First-principles data

1. F/Ir(111) with 1.3 F atoms nm⁻² adsorbed on the originally clean surface, lateral cell area of 0.76 nm²: r2SCAN+rVV10 (remark: from a provisional projection) mean ICOHP of the intact back bonds to Ir before the modification (surface Ir bonded to 1 F of the added atoms) -1.53 eV, mean ICOHP of the intact back bonds to Ir after the modification (surface Ir bonded to 1 F of the added atoms) -1.44 eV